Calculations on CHCHCCHCHC adsorbed on the Pt (111) facet with rev-vdW-DF2 yield a nearest-neighbour C_ads–Pt_surf distance of 1.99 angstrom and a d_max(C-C) within the adsorbate of 1.44 angstrom.